DFT results

Crystal, Case, Functional, Remark, "E(+4/+3) − E_v, m-HfO2 [eV]", "E(+3/+2) − E_v, m-HfO2 [eV]"
O vacancy with 2 added H atoms near the monoclinic HfO2(001)/amorphous SiO2 interface, 2.0 Å into the amorphous SiO2 from interface 1, HSE06, one site in one model; a metastable level; the passivant doesn't stay bonded at the defect; this method missed its lab check, 3.92, 0.95